## Al2O3 film on the Al0.25Ga0.75N(0001) substrate, O atom (bonded to 3 Al at 1.75 to 1.89 Å; 1.9 Å from the defect's centre; 3.0 Å into the amorphous Al2O3 from the interface at the Ga face (0001) of Al0.25Ga0.75N) at an O vacancy (charge +2; 2.7 Å into the amorphous Al2O3 from the interface at the Ga face (0001) of Al0.25Ga0.75N) in a stack
PBEsol ΔSCF on HSE06 geometries results
remark: atoms' shifts narrowly missed their lab check; one small model of the interface; the glass has partly ordered
E_B(O 1s, with defect) − E_B(O 1s, same atom without defect): 1.71 eV
initial-state contribution to the O 1s core-level shift relative to the same atom without the defect: 1.87 eV
screening part of the defect-induced O 1s core-level shift (same atom, with vs. without the defect): -0.16 eV

## amorphous In-Ga-Zn-O (In:Ga:Zn = 4:2:3), O atom (neighbours Ga at 1.87 Å (which has 4 O), In at 2.13 Å (4 O), In at 2.28 Å (6 O), In at 2.40 Å (6 O); H at 2.15 Å; 2.15 Å from the defect) at an O vacancy with one H 2.2 Å away (charge -1; as H on metal; the missing O was bonded to 2 In and 2 Ga; the metals nearest to the vacant site are In at 1.5 Å, Zn at 1.7 Å, In at 2.3 Å, Ga at 2.8 Å and Ga at 3.7 Å)
HSE06 ΔSCF on r2SCAN geometries results
remark: not checked against measurements; a learned potential made the glass; metals trap two of the electrons, and in HSE06 such forms are almost never as stable as charge +1; without the cell's charged background, about 0.2 eV higher per unit of positive charge
O 1s chemical shift in binding energy, referenced to the average of all O sites in the defect-free film: -0.19 eV

## buckled-dimer Si0.5Ge0.5(100)p(2×2) surface without adsorbates, O atom (in C5MoO5; bonded to C; one of 5 alike) of reacted Mo(CO)6 (split into C5MoO5 (on Ge and Si) and CO (on Si)), surface concentration Γ = 0.82 nm⁻²
HSE06 ΔSCF on r2SCAN+rVV10 geometries results
remark: not checked against measurements; one random arrangement of the alloy; other products may be lower; less sure, as electrons probably drifted into a level that the hole pulls down
ΔE_B(O 1s) vs. O bonded to C in gas-phase molybdenum hexacarbonyl: -1.87 eV

## amorphous Al2O3 on amorphous In3GaZn2O8, O atom (bonded to 3 Al at 1.77 to 2.09 Å; 0.4 Å into the amorphous Al2O3 from the interface) in a stack
PBEsol ΔSCF on HSE06 geometries results
remark: atoms' shifts narrowly missed their lab check; one small model of the interface
O 1s XPS peak shift towards higher binding energy from the average position inside the amorphous Al2O3: -0.07 eV
initial-state (IS) term of the O 1s core-level shift (CLS) with the mean line inside the amorphous Al2O3 taken as zero: 0.25 eV
final-state screening component of the O 1s XPS shift from the mean line in the bulk-like region of the amorphous Al2O3: -0.32 eV

## Al2O3 film on the GaN(0001) substrate, O atom (bonded to 2 Al at 1.94 to 1.96 Å and 2 Ga at 2.01 to 2.07 Å; 4.4 Å from the defect's centre; 0.8 Å into the amorphous Al2O3 from the interface at the Ga face (0001) of GaN) at an N vacancy with added 2 F (charge +1; 1.1 Å into the GaN from the interface at the Ga face (0001) of GaN) in a stack
PBEsol ΔSCF on HSE06 geometries results
remark: atoms' shifts narrowly missed their lab check; one small model of the interface; the glass has partly ordered; includes a wider rearrangement of the stack
ΔE_B(O 1s) referenced to the average line position inside the a-Al2O3 layer without the defect: -0.49 eV
initial-state component of the O 1s binding-energy shift, referenced to the average peak position inside the pristine a-Al2O3: 0.48 eV
core-hole screening part of the oxygen 1s XPS peak shift from the mean position inside the defect-free amorphous Al2O3 layer: -0.97 eV

## 4H-SiC (space group P63mc), S on C's site next to interstitial O, 4H polytype, charge 0, on the C site with 4 Si at 1.89 Å, atom: O with 3 Si at 1.74 to 1.77 Å, part of the defect
r2SCAN ΔSCF results
remark: such values missed their lab check
O 1s XPS chemical shift vs. O on the C site (q = +2): -4.17 eV
initial-state component of the O 1s XPS chemical shift, referenced to oxygen substituting for carbon in the +2 charge state: -4.90 eV
core-hole screening contribution to the O 1s binding-energy shift with respect to substitutional O_C with charge +2: 0.73 eV

## amorphous In-Ga-Zn-O (In:Ga:Zn = 5:1:3), O atom (neighbours Zn at 1.89 Å (which has 4 O), Zn at 2.01 Å (4 O), Zn at 2.02 Å (4 O), In at 2.31 Å (5 O); 3.3 Å from the defect) at an O vacancy (charge +2; the missing O was bonded to 2 In and 2 Zn; nearest metals In at 2.1 Å, Zn at 2.4 Å, In at 2.5 Å, Zn at 2.7 Å and Zn at 2.9 Å)
r2SCAN ΔSCF results
remark: not checked against measurements; a learned potential made the glass; includes a lasting rearrangement of the glass; without the cell's charged background, about 0.2 eV higher per unit of positive charge
O 1s chemical shift in binding energy, referenced to the average of all O sites in the defect-free film: -0.24 eV

## amorphous In-Ga-Zn oxide (In:Ga:Zn = 1:2:1), O atom (neighbours Ga at 1.83 Å (which has 3 O), Ga at 1.85 Å (5 O), Ga at 1.89 Å (5 O); 2.56 Å from the defect) at an O vacancy holding two H (charge 0; as two H on metals; the missing O was bonded to 2 Ga and 1 Zn; nearest metals Zn at 1.7 Å, Ga at 1.9 Å, Ga at 2.1 Å, Ga at 3.1 Å and Zn at 3.3 Å)
r2SCAN ΔSCF results
remark: not checked against measurements; a learned potential made the glass
O 1s chemical shift in binding energy, referenced to the average of all O sites in the defect-free film: 0.27 eV